Simulation summary

Q: What does OFR2 give for Co5Al2Ga4 (Imm2) (remark: doubtful: it includes the strain energy of another functional's geometry)?
A: The energy of mixing from Co5Ga6 and Co5Al6 in the Immm structure is -8.039 meV/atom.

Task: estimate the OFR2 result for Co5Al5Ga (Imm2) (remark: doubtful: it includes the strain energy of another functional's geometry).
Answer: energy of mixing from Co5Ga6 and Co5Al6 in the Immm structure -8.375 meV/atom